DFT results

PBEsol+SOC predicts that trigonal MnNiCl6 (#162) has a maximum spin magnetic moment on a single atom of 2.764 μ_B and a maximum on-site orbital magnetic moment (absolute value) of 0.124 μ_B.

HSE06 predicts that trigonal CsInVCl6 (#149) (++−− spin pattern) has a maximum spin magnetic moment on a single atom of 2.616 μ_B and a ΔE vs. the state converged from a ferromagnetic initial guess of -0.007 meV per V atom.

LAK gives orthorhombic Sc3FeO6 (#36) (FM spin arrangement) a maximum spin magnetic moment on a single atom of 3.973 μ_B.

LDA gives MnBr2 (C2/m) a maximum spin magnetic moment on a single atom of 4.690 μ_B. When MnBr2 (CdI2 type, P-3m1) is measured, the ordered moment is 5 μB (for Mn).